Computed values

LDA run on MgScPtZn [F-43m] finished: E_f = -0.73 eV/atom
PBEsol run on Sr2SnO4 [Cmce] finished: E_f = -2.51 eV/atom